Computed values

trigonal ordered Ga<sub>0.5</sub>Al<sub>0.5</sub>N (space group P3m1), 17% unlike-species pairs, P3m1 ordering by GGA-PBEsol -> energy relative to the P3m1 order with 33% unlike pairs -1.078 meV/atom
trigonal Al1 Ga2 N3 (space group P3m1), 17% unlike-species pairs, P3m1 ordering by PBE+D3(BJ) (remark: doubtful: it includes the strain energy of another functional's geometry) -> energy relative to the P3m1 order with 33% unlike pairs -1.244 meV/atom
hexagonal Cd3 Se1 Te2 (space group P6<sub>3</sub>mc) by bond-order (force field) -> energy relative to the P3m1 order with 33% unlike pairs 0.000 meV/atom
Zn3S2Se (space group P63mc) by HSEsol (remark: doubtful: it includes the strain energy of another functional's geometry) -> energy relative to the P3m1 order with 33% unlike pairs 0.007 meV/atom
MgZnO2 (space group P3m1), P3m1 order with 50% unlike pairs by PBE+D3 (remark: doubtful: it includes the strain energy of another functional's geometry) -> energy relative to the P3m1 order with 33% unlike pairs -2.397 meV/atom
hexagonal Cd2 Te3 Zn1 (space group P6<sub>3</sub>mc) by MACE-MPA-0 (machine-learned potential) -> energy relative to the P3m1 order with 33% unlike pairs -0.409 meV/atom